initially bare tetragonal SrTiO3(001), TiO2-ended, after replacing 0.8 O per nm² by 2 F each, 1.21 nm² cell
functional: r²SCAN+rVV10
mean net atomic charge (Bader) before modification, surface Sr that gains 1 added F neighbors: 1.62 e
mean net atomic charge (Bader) after modification, surface Sr with 1 added F neighbors: 1.63 e
⟨d(Sr–O)⟩ of the intact back bonds before modification for surface Sr bonded to 1 of the added F atoms: 2.697 angstrom
mean interatomic distance along intact Sr–O back bonds in the modified surface, for surface Sr binding 1 added F: 2.699 angstrom

initially clean α-Al$_2$O$_3$(1-102) surface after adsorption of 4.1 HBr molecules per nm², 1.22 nm² supercell
functional: r²SCAN+rVV10
mean net atomic charge (Bader) before modification, surface Al that gains 1 added Br neighbors: 2.58 e
mean net atomic charge (Bader) after modification, surface Al with 1 added Br neighbors: 2.57 e
⟨d(Al–O)⟩ of the intact back bonds before modification for surface Al bonded to 1 of the added Br atoms: 1.869 angstrom
mean interatomic distance along intact Al–O back bonds in the modified surface, for surface Al binding 1 added Br: 1.948 angstrom

dimerized Ge(100)-(2×1) surface with one Cl per dimer atom, after 3.1 O/nm² are adsorbed, 1.28 nm² supercell
functional: r²SCAN+rVV10
remark: a rebuilt layer, which a real surface needn't reach
mean net atomic charge (Bader) before modification, surface Ge that gains 1 added O neighbors: 0.43 e
mean net atomic charge (Bader) after modification, surface Ge with 1 added O neighbors: 1.07 e
mean Ge–Ge back-bond length before modification, for back bonds that stay intact, surface Ge bonded to 1 of the added O: 2.450 angstrom
⟨d(Ge–Ge)⟩ of the intact back bonds after modification for surface Ge bonded to 1 of the added O atoms: 2.432 angstrom